[r²SCAN] WCr (Imma): reflectance at a wavelength of 450 nm = 60 %, reflectance at a wavelength of 550 nm = 58 %, reflectance at a wavelength of 633 nm = 59 %, reflectance at a wavelength of 650 nm = 59 %
[r²SCAN] Na2Mn3PuS6 (C2/m): modulus of the Mn atomic spin moment with SO coupling = 4.30 μ_B, modulus of the Pu atomic spin moment with SO coupling = 4.08 μ_B
[HSE06] NaCeAu2P2 (P-3m1): computed E_gap = 0.0 eV
[r2SCAN+rVV10] KAgCmTe3 (Cmcm): density of states at the Fermi level = 0.57 per eV per atom
[r²SCAN] LaAg3Al2 (Cmcm): interband contribution to ε_2 at 0.5 eV = 58, interband contribution to ε_2 at 0.75 eV = 41, interband contribution to ε_2 at 1 eV = 39, interband contribution to ε_2 at 1.25 eV = 26, interband contribution to ε_2 at 1.5 eV = 26, interband contribution to ε_2 at 2 eV = 18
[HSE06] C26H18I2N2Pd (P-1): computed E_gap = 2.5 eV
[HSE06] CoInF5 (C2/c): computed minimum direct band gap = 3.81 eV
[r²SCAN] Mg3HfPd4 (I4/mmm): density of states at the Fermi level = 0.53 per eV per atom